{"formula": "Co(tmeda) adsorbed on Co(0001)", "case": "tmeda: tetramethylethylenediamine", "xc": "rev-vdW-DF2", "remark": "this method missed its lab check", "formation energy relative to Co(s), CH4(g), NH3(g) and H2(g) [eV]": 4.53}
{"formula": "adsorbed Rh(CH2CHCH2)2 on Al/Rh-terminated RhAl(110)", "xc": "rev-vdW-DF2", "remark": "this method missed its lab check", "formation energy with Rh(s), CH4(g) and H2(g) as reference states [eV]": 5.02}
{"formula": "CH2C(N)NH2 adsorbed on Ni/Si-terminated NiSi(111)", "xc": "RPBE//rev-vdW-DF2", "remark": "the same calculation in rev-vdW-DF2 missed its lab check", "formation energy (gas-phase references: CH4, NH3, H2) [eV]": 2.61}
{"formula": "CHNH2 surface species on tetragonal MoSi2(110) with Mo and Si in the outermost layer", "xc": "optB88-vdW//rev-vdW-DF2", "remark": "the same calculation in rev-vdW-DF2 missed its lab check", "formation energy (gas-phase references: CH4, NH3, H2) [eV]": 0.85}
{"formula": "interstitial Cl in amorphous In-Zn oxide (In:Zn = 1:2)", "case": "at a site where it rests at charge -1 as a chloride ion, with Cl bonded to Zn at 2.26 Å, Zn at 2.63 Å, Zn at 2.83 Å, In at 2.87 Å, Fermi level at the conduction band minimum, against ½Cl2", "xc": "HISS", "remark": "a learned potential made the glass; not checked against measurements; one site in one model", "defect formation energy E^f[X^q] for q = -1 [eV]": -1.04}
{"formula": "adsorbed B2 on Al/Ni-terminated NiAl(110)", "xc": "RPBE//rev-vdW-DF2", "remark": "the same calculation in rev-vdW-DF2 missed its lab check; the surface itself rearranges", "formation energy referenced to gas-phase BH3 and H2 [eV]": -0.15}
{"formula": "CH2C(O)CHC(CH2)O adsorbed on Ni(111)", "xc": "r²SCAN+rVV10//rev-vdW-DF2", "remark": "the same calculation in rev-vdW-DF2 missed its lab check", "formation energy (gas-phase references: CH4, H2O, H2) [eV]": 5.44}
{"formula": "Ta((CH3)3CN)(N(CH3)2)2(NH) adsorbed on N-terminated ε-TaN(10-11)", "xc": "rev-vdW-DF2", "remark": "this method missed its lab check", "formation energy relative to Ta(s), CH4(g), NH3(g) and H2(g) [eV]": 1.19}
{"formula": "atomic N adsorbed on Rh(111) precovered with 7.0 Cl per nm²", "case": "1.01 nm² cell", "xc": "optB88-vdW//rev-vdW-DF2", "remark": "the same calculation in rev-vdW-DF2 missed its lab check on clean surfaces", "formation energy referenced to gas-phase NH3 and H2 [eV]": 1.34, "adsorption energy relative to that on the clean surface (positive = destabilized) [eV]": 0.97}
{"formula": "interstitial H near the interface of Hf0.5Zr0.5O2/SiO2 on Si(001)", "case": "2.0 Å into the amorphous Hf0.5Zr0.5O2 from interface 3, the second interface of SiO2 with Hf0.5Zr0.5O2, bonded to 1 O at charge +1, bonded to 1 Hf + 1 Zr at charge -1, Fermi level at the VBM of Si, against H2 molecules", "xc": "DFT-HSE06", "remark": "one site in one model; not checked against measurements", "E^f (q = +1) [eV]": -0.07}
{"formula": "CFC(O)CCO on Cu(111)", "xc": "RPBE//rev-vdW-DF2", "remark": "the same calculation in rev-vdW-DF2 missed its lab check", "formation energy relative to H2O(g), CH4(g), HF(g) and H2(g) [eV]": 10.24}
{"formula": "adsorbed CH3N(CH)CCH on Al/Co-terminated CoAl(110)", "xc": "optB88-vdW//rev-vdW-DF2", "remark": "the same calculation in rev-vdW-DF2 missed its lab check", "formation energy (gas-phase references: CH4, NH3, H2) [eV]": 4.39}
{"formula": "SiH3SiHSiH3 adsorbed on Si-terminated ZrSi2(021) (axes c < a < b)", "xc": "optB88-vdW//rev-vdW-DF2", "remark": "the same calculation in rev-vdW-DF2 missed its lab check", "formation energy referenced to gas-phase SiH4 and H2 [eV]": -1.35}
{"formula": "interstitial H near the interface of HfO2/SiO2 on Si0.75Ge0.25(001) strained to Si", "case": "1.6 Å into the amorphous SiO2 from interface 4, the lower (001) face of Si0.75Ge0.25 against SiO2, bonded to 1 O at charge +1, bonded to 1 Si at charge -1, Fermi level at the VBM of Si0.75Ge0.25, against H2 molecules", "xc": "DFT-HSE06", "remark": "one site in one model; probably a metastable form; the H stays a proton, with its electrons on the stack's own atoms; not checked against measurements", "E^f (q = 0) [eV]": 1.73}
{"formula": "AlCl2 on W(110)", "xc": "r²SCAN+rVV10//rev-vdW-DF2", "remark": "the same calculation in rev-vdW-DF2 missed its lab check; a pose with a barely broken bond is lower; some starts fell apart, so it may be short-lived", "formation energy with Al(s), HCl(g) and H2(g) as reference states [eV]": -4.05}
{"formula": "CHC(ads) on CO-precovered Ru(0001) with a CO areal density of 7.9 × 10^14 cm⁻²", "case": "1.02 nm² cell", "xc": "RPBE//rev-vdW-DF2", "remark": "the same calculation in rev-vdW-DF2 missed its lab check on clean surfaces", "formation energy referenced to gas-phase CH4 and H2 [eV]": 3.73, "adsorption energy relative to that on the clean surface (positive = destabilized) [eV]": 1.15}